Computed values

crystal, space group, system, functional, remark, result
β-CoSO4, -, "V_{O}^{×} defect (1-fold site), supercell size: 48 atoms, reference: pure elements", r²SCAN+rVV10, not the ground state; doubtful: it includes the strain energy of another functional's geometry, defect formation energy 3.19 eV
YScSn, P4/nmm, "Sn_{Sc}^{×} defect, 24 atoms/cell", r2SCAN meta-GGA, -, N(E) within ~0.4 eV of EF 0.845 states/eV per atom
NaInTiF6, P312, "F_{i}^{×} defect, 27 atoms/cell", r2SCAN meta-GGA, doubtful, max. atomic spin moment ms 0.194 μ_B
CsYSnCl6, P312, "(11-20) face, film thickness 14.3 Å", DFT (PBEsol), -, surface energy 0.17 J/m²
Zn2Sn2BiAsSb2, P1, -, DFT (PBEsol), -, N(E) within ~0.4 eV of EF 0.079 states/eV per atom; mixing energy relative to ZnSnAsSb and ZnSnBiSb in the Cc structure 7.292 meV per atom
Cu2CdSiS2Se2, Fmm2, "(110) surface, 5.5 Å film", DFT (PBEsol), -, surface energy 0.47 J/m²
Sc6SnPbS, P3m1, -, r2SCAN meta-GGA, -, theoretical density 5.198 g/cm^3; mean NN distance 2.627 angstrom; a-axis lattice constant 6.549 angstrom; lattice constant c 5.399 angstrom; average bond length from Sn to its 12 closest atoms 3.251 angstrom; average bond length from Pb to its 12 closest atoms 3.256 angstrom
Cs2AuBr7, I4/mmm, -, sX-LDA, -, calculated bandgap 1.72 eV
Fe3Pt4Ni2, C2/m, -, EAM (force field), -, atomic volume 12.4 Å³ per atom
CuSn4, P4/nbm, "(1 0 1) face, film thickness 8.6 Å", r2SCAN meta-GGA, -, mean NN distance 2.664 angstrom; separation of the film's two opposite outermost atomic planes 6.745 angstrom; shortest interatomic distance 2.603 angstrom
TiPdNiAl, F-43m, "(1 1 0) face, film thickness 10.6 Å", DFT (PBEsol), -, vacuum work function 4.37 eV
HfVF6, Fm-3m, "v_{F}^{×} defect, supercell size: 32 atoms, reference: pure elements", HSE06 hybrid DFT, -, defect formation energy 6.65 eV
Ni2PbPtO6, R3, -, PBEsol+DMFT, -, largest persistent d-electron local moment in the paramagnet 1.814 μ_B; highest instantaneous on-site magnetic moment of the d electrons 1.876 μ_B
V3WIr4, Imm2, -, BEEF-vdW, -, N(E) within ~0.4 eV of EF 0.724 states/eV per atom; mixing energy relative to VIr and WIr in the Cmmm structure 10.17 meV per atom
Ti2FeIr, Fm-3m, -, r²SCAN+SOC, -, N(E) within ~0.2 eV of EF 0.472 states/eV per atom; max. atomic spin moment ms 1.818 μ_B; maximum absolute m_orb over all atomic sites 0.027 μ_B
AgGaP2Se6, P-31c, "freestanding sheet, 1-layer-thick film", HSE06+D3, -, cleavage energy 0.22 J/m²
TiCu3O4, P2/m, "neutral Cu vacancy (site 3 of 3), 32-atom cell", r2SCAN meta-GGA, -, average outward movement of the atoms coordinating the defect site 0.237 angstrom; maximum change in position of a host atom 0.278 angstrom
xenotime HoPO4, -, "(1 1 0) face, film thickness 4.9 Å", DFT (PBEsol), -, max. atomic spin moment ms 3.821 μ_B
MoPt4Ni3, C2/m, "Cu_{Ni} defect (next to 4 Mo and 8 Pt), 1-in-12 replacement", HSE06 hybrid DFT, doubtful: it includes the strain energy of another functional's geometry, substitutional energy 0.38 eV
inverse Heusler Fe2NiGa, -, "Ga_{Ni}^{×} defect, supercell size: 32 atoms, reference: pure elements", DFT (PBEsol), -, defect formation energy 0.72 eV
AgAuPdSn, F-43m, "(110) surface, 18.4 Å film", r²SCAN+rVV10, -, N(E) within ~0.2 eV of EF 0.334 states/eV per atom
BaMgAu2, R-3m, "(10-10) surface, 8.1 Å film", DFT (PBEsol), -, surface energy 0.85 J/m²
Rh2PtAl, I-4m2, "Pb_{Al} defect, 1-in-8 replacement", DFT-LDA, -, N(E) within ~0.4 eV of EF 1.023 states/eV per atom
Ca4MgSe5, R-3m, "neutral Se interstitial, 40-atom cell, from the pure elements", r²SCAN+D3(BJ)-ATM+SOC, doubtful: it includes the strain energy of another functional's geometry, defect formation energy 1.78 eV